Calculated properties

Calculations on a surface Cu atom (bonded to 9 Cu, and to N of the adsorbate; 0.1 Å above the adsorbate-free surface's top heavy atom; one of 2 alike) beside intact adsorbed Me2NNH2 on clean Cu(111) (surface concentration Γ = 1.14 nm⁻²) with r2SCAN ΔSCF on r2SCAN+rVV10 geometries (remark: its lab check passed, but had no case like this) yield a core-level Cu 2p3/2 binding energy (from the Fermi level, calibrated to one measured line) of 932.50 eV, a core-level Cu 2p3/2 binding-energy shift (relative to the substrate's own line) of -0.31 eV, an initial-state part of the Cu 2p3/2 shift (relative to the substrate's own line) of -0.32 eV and a final-state (screening) part of the Cu 2p3/2 shift (relative to the substrate's own line) of 0.01 eV.
Calculations on the etch reaction ZrF4(s) + 3 HBr(g) → ZrFBr3(g) + 3 HF(g) of crystalline ZrF4 (C2/c) with ωB97M-V//r2SCAN+rVV10 (remark: only r2SCAN+rVV10 has a lab check's verdict) yield an overall reaction energy per atom removed of 3.26 eV.
Calculations on nitrogen incorporated in place of oxygen in an amorphous In-Zn-O network (In-to-Zn ratio of 1 to 1) (O site with original O–In bond lengths of 2.08, 2.09, 2.26 and 2.33 Å, E_F at the CBM, referenced to ½N2 and ½O2) with DD-PBE0 (remark: a learned potential made the glass; not checked against measurements, and a related check on crystals missed; one site in one model; includes a lasting rearrangement of the glass) yield a formation energy (charge -1) of 4.24 eV.
Calculations on the cleavage of the Si–Ge bond by aqueous OH⁻ in the SiH(GeH3)(OH)-GeH3 cluster model of SiGe (with 3 extra explicit water molecules and 1 M etchant, via an associative route) with DLPNO-CCSD(T)/CBS//B3LYP-D4 plus ωB97M-V/SMD solvation (remark: this method missed its lab check; the change with temperature is unreliable; ωB97M-V's barriers for Ge and SiGe are far above those from measured etch rates) yield a log10 of the Eyring rate per bond in s⁻¹ (80 °C, 1 mol/L of etchant) of 3.3.
With PBE0-D3(BJ)//ωB97X-D3(BJ), we obtain for the gas-phase dissociative ionization e⁻ + Mo(NtBu)F → MoF + NtBu⁺ (rearranged) + 2 e⁻ (remark: not checked against measurements) a thermochemical threshold energy at 0 K of 10.60 eV.
Calculations on the gas-phase reaction InH2Br → InH + HBr with PBE0-D3(BJ) (remark: not checked against measurements) yield a reaction enthalpy at 298 K of 146.0 kJ/mol and a reaction entropy at 298 K and 1 bar of 119 J/(mol K).
With CCSD(T)//PBE0-D3(BJ), we obtain for the gas-phase reaction CH3CH(CH3)CHC(CH3)CH3 → CH3CHCHC(CH3)CH3 + CH3 a reaction enthalpy at 298 K of 304.7 kJ/mol.
Calculations on Ca/Zr co-substituted wurtzite GaN with cation-site fractions of 8.33% Ca and 8.33% Zr ((0001) film, ε_xx = ε_yy = +2%, single SQS cell (Ga40Ca4Zr4N48), single ferroelectric domain) with DFT (PBEsol) (remark: not checked against measurements) yield an elastic constant C11 of 257 GPa, an elastic constant C12 of 105 GPa, an elastic constant C13 of 96 GPa, an elastic constant C33 of 247 GPa and an elastic constant C44 of 79 GPa.
With r2SCAN+rVV10, we obtain for MoO2Cl2 adsorbed on a full inhibitor layer of (dimethylamino)trimethylsilane (bound by SiMe3(NMe2) + H* → SiC3H9* + C2H7N; 2.0 per nm²) on β-Si3N4(0001) with surface group densities of 6.0 nm⁻² (OH) and 6.0 nm⁻² (NH) (supercell area of 1.50 nm²) (remark: not checked against measurements; the slab has a lower form) a molecular adsorption energy (negative if bound) of -0.40 eV.
With harmonic transition-state theory on r2SCAN+rVV10//rev-vdW-DF2, we obtain for CH3CH2OH* → CH3CH2O* + H* on Cp-precovered Ru(0001) (1.9 Cp/nm²) (A = 1.59 nm²) (remark: the same calculation in rev-vdW-DF2 missed its lab check on clean surfaces' barriers) a log10 of the forward rate constant in s⁻¹ (200 °C) of 9.1, a log10 of the forward rate constant in s⁻¹ (300 °C) of 9.8, a log10 of the forward rate constant in s⁻¹ (400 °C) of 10.3 and a log10 of the backward rate constant in s⁻¹ (300 °C, per site at unit coverages) of 2.6.
With ωB97M-V//ωB97X-D3(BJ), we obtain for the gas-phase dissociation MoO2Cl(OiPr)⁺ → MoOCl(OiPr)⁺ + O (remark: not checked against measurements; the ion is at best metastable) a dissociation energy at 0 K of 3.91 eV.
With vdW-DF2, we obtain for H(ads) on bare IrO2(110), atomic adsorption (at an adsorbate coverage of 0.83 per square nanometre) (remark: the same calculation in r2SCAN+rVV10 missed its lab check; the thin slab distorts) an adsorption energy (negative if bound) of -3.69 eV and an adsorption energy (against half a free H2 molecule) of -1.24 eV.